PBEsol predicts that a neutral Ca vacancy defect in Ca6HfS8 [Fm-3m] (30-atom supercell) (remark: doubtful: the moment doesn't fit the electron count, so bands are partly filled on this k-mesh) has a net spin moment of the cell of 1.042 μB and a largest spin moment on one atom of 0.089 μB.
EV93 predicts that a neutral interstitial Li atom in RaSnF6 [R-3] (24-atom supercell) has a net spin moment of the cell of 1.004 μB and a largest spin moment on one atom of 0.479 μB.
vdW-DF-C09 predicts that Ir at the Ge position in zirconium orthogermanate [C2/c] (site fraction 1/4) has a net spin moment of the cell of 1 μB and a largest spin moment on one atom of 0.598 μB.
MS-PBEl predicts that a neutral Rb vacancy defect (7-fold site) in Rb2LiVO4 [Cmc21] (32-atom supercell) has a net spin moment of the cell of 1 μB and a largest spin moment on one atom of 0.134 μB.